Simulation summary

## Al$_{4}$C$_{2}$SO (space group Pm, monoclinic)
DFT (r2SCAN) results
remark: doubtful: it includes the strain energy of another functional's geometry
alloy formation enthalpy from the R3m parent compounds Al$_{2}$CO and Al$_{2}$CS: 13.78 meV per atom